Q: What does r2SCAN meta-GGA give for amorphous InGaZnO4 (remark: a learned potential made the glass; not checked against measurements)?
A: The mean effective mass of electrons is 0.235 m0.